Simulation summary

Crystal & Symmetry & Theory & κ$_{L}$ (Slack, 300 K) [W/mK] & observed \\
\hline
marcasite FeS$_{2}$ & - & Slack's formula on r2SCAN+rVV10's elastic constants & 91.8 & FeS2 (pyrite, Pa-3): thermal conductivity 37.9 W/(m K) (273 K) \\
1T-Li$_{2}$NiO$_{2}$ & - & Slack's formula on r2SCAN's elastic constants & 26.7 & - \\
Sr$_{4}$Re$_{7}$O$_{28}$Cl & P1 & Slack's formula on r2SCAN's elastic constants & 0.2 & - \\
double perovskite Ba$_{2}$ScNbO$_{6}$ & - & Slack's formula on r2SCAN's elastic constants & 23.4 & - \\
BaInPF & R-3m & Slack's formula on r2SCAN's elastic constants & 5.2 & - \\